Computed values

| formula | symmetry | system | method | remark | result | experimental value |
|---|---|---|---|---|---|---|
| GeSiCSn | Pmm2 | (010) surface, 9.4 Å film | r2SCAN+D3(BJ) | - | work function 4.60 eV | - |
| NbNi2 | Cmcm | (100) surface, 7.8 Å film | HSEsol | - | computed band gap 0.00 eV | - |
| GaInAs2 (110) surface | Pmc21 | 3.6 Å thick layer | GW (G0W0@r2SCAN) | - | computed smallest direct gap 3.063 eV | bulk Ga0.5In0.5As (alloy, F-43m): band gap 0.75 eV |
| ZrMnPt2 | P4/mmm | neutral platinum vacancy, cell size N_atoms = 32 | PBEsol+DMFT | - | largest lasting moment of a d shell in the paramagnet 3.281 μB; largest instantaneous moment of a d shell 3.492 μB | - |
| Hf2Pd3Ag (110) surface | P4mm | 9.7 Å thick layer | DFT-PBEsol | - | density of states within about 0.2 eV of the Fermi level 0.603 states/eV per atom | - |
| Li2AlGaTe4 | I-4 | - | DFT (LDA) | - | volume 28.3 Å³/atom | - |
| Pt3Cu2Al3 | P4mm | neutral Cu vacancy (next to 4 Al and 8 Pt), 32-atom cell, from the pure elements | DFT (LDA) | doubtful: it includes the strain energy of another functional's geometry | formation energy 0.81 eV | - |
| Hf4Nb2Al3C3 | C2/c | neutral hafnium vacancy (site 1 of 2), supercell size: 24 atoms, reference: pure elements | PET-OMat-S (machine-learned potential) | - | formation energy 4.68 eV | - |
| Pd2Si | P31m | platinum substitutional on palladium (4-fold site), 1 of 18 replaced | r2SCAN+rVV10 | - | density of states within about 0.4 eV of the Fermi level 0.211 states/eV per atom | - |
| YbPd2Si (010) surface | Pnma | 6.9 Å thick layer | optPBE-vdW | 4f levels left out | computed band gap 0.00 eV | - |
| NaZnSO4F | C2/c | chlorine substitutional on oxygen (site 2 of 2), 1 of 16 replaced | SevenNet-l3i5 (machine-learned potential) | - | substitution energy 2.29 eV | - |
| Ga3Al2PSb4 | R3m | - | AM05 | - | density of states within about 0.2 eV of the Fermi level 0.037 states/eV per atom | - |
| Ag2HPS4 | P1 | silicon substitutional on phosphorus, 1 of 4 replaced | DFT (r2SCAN) | - | lattice constant a 5.545 Å; lattice constant b 5.554 Å; lattice constant c 6.408 Å; mean distance from the doped site to its 4 nearest neighbours 2.132 Å; change in volume per atom 0.627 % | - |
| Ca2RhN2 | I4/mmm | - | optB88-vdW | - | bulk modulus 90 GPa | - |
| FrOsF6 | R-3 | neutral Li interstitial, 24-atom cell | DD-r2SCANH | doubtful | computed widest gap near the Fermi level 2.854 eV | - |
| Mn2Pd3 | I4/mmm | - | DFT (LDA) | not the ground state | density of states within about 0.2 eV of the Fermi level 0.578 states/eV per atom; spin polarisation near the Fermi level -17.62 %; largest spin moment on one atom 3.770 μB | Mn2Pd3 (phase not stated): ordered moment 4.3 μB (for Mn, neutron diffraction) |